Calculations on an O atom (bonded to 3 Ga; 3.18 Å from the defect) at interstitial H (charge -1; as a hydroxyl; nearest metals Ga at 2.5 Å, Ga at 2.5 Å, Ga at 2.7 Å, Ga at 3.2 Å and Ga at 3.2 Å) in Ga2O3 in the amorphous state with LAK on r2SCAN geometries (remark: such values missed their lab check; a learned potential made the glass; metals trap two of the electrons) yield a nuclear quadrupole coupling constant C_Q of ¹⁷O of 4.50 MHz.
With rev-vdW-DF2, we obtain for Si3H8* → SiH3SiH2* + SiH3* on silicon-terminated tetragonal MoSi2(112) with 6.5 preadsorbed Br/nm² (slab cell with a surface area of 1.24 nm²) (remark: this method missed its lab check on clean surfaces' barriers; the layer has a lower arrangement that the search missed; the barrier may be too high, as the path starts above the reactants' lowest state; the surface itself rearranges; the layer rearranges into a higher form than its reference, and a lower one may exist) a transition-state energy referenced to the vapor-phase reactant of 1.35 eV and a change in apparent activation energy relative to the clean surface, both measured from the gas phase of 1.36 eV.